| Formula | Symmetry | expt. | Method | Result |
|---|---|---|---|---|
| RbTlS | P6₃/mmc, No. 194 | - | r2SCAN | theoretical density 5.85 g cm⁻³; E_compound − E_competing phases 142 meV atom⁻¹; E_coh per atom 2.67 eV per atom |
| VFeCoBe | R3̄m, No. 166 | - | r2SCAN | theoretical density 7.23 g cm⁻³; E_coh per atom 4.64 eV per atom |
| Ba₃VO₅ | P4/mmm, No. 123 | - | r²SCAN+U | theoretical density 6.05 g cm⁻³; E_compound − E_competing phases 31 meV atom⁻¹ |
| dolomite-type SrSn(BO₃)₂ | - | - | r²SCAN+U | theoretical density 4.51 g cm⁻³; E_compound − E_competing phases -22 meV atom⁻¹ |
| K₂NiP₂ | Cmcm, No. 63 | - | r²SCAN+rVV10 | theoretical density 2.77 g cm⁻³; E_compound − E_competing phases -31 meV atom⁻¹; E_coh per atom 3.35 eV per atom |
| SrFeO(BO₃) | P6̄, No. 174 | - | r²SCAN+U | theoretical density 4.29 g cm⁻³; E_compound − E_competing phases 20 meV atom⁻¹ |
| Li₂CoO₃ | Fddd, No. 70 | - | r²SCAN+U | theoretical density 4.22 g cm⁻³; E_compound − E_competing phases -11 meV atom⁻¹ |
| SrNi2O2 | I41/amd | - | r2SCAN | theoretical density 5.49 g cm⁻³; E_compound − E_competing phases 247 meV atom⁻¹; E_coh per atom 4.78 eV per atom; electronic DOS g(E_F) 0.25 per eV per atom |
| RbSrPt₄ | Cmmm, No. 65 | - | LDA | theoretical density 12.21 g cm⁻³; electronic DOS g(E_F) 0.38 per eV per atom |
| rock-salt MnO | Fm-3m | density 5.36 g/cm³ (manganosite) | r²SCAN+U | theoretical density 5.38 g cm⁻³; E_compound − E_competing phases -104 meV atom⁻¹ |
| Cs₄Fe₂O₃Se₂ | P3̄m1, No. 164 | - | r²SCAN+rVV10 | theoretical density 4.60 g cm⁻³; E_coh per atom 3.99 eV per atom |
| Cs₃BiTe₃ | R3c, No. 161 | - | PBE | theoretical density 4.46 g cm⁻³; E_compound − E_competing phases 14 meV atom⁻¹; E_coh per atom 2.53 eV per atom |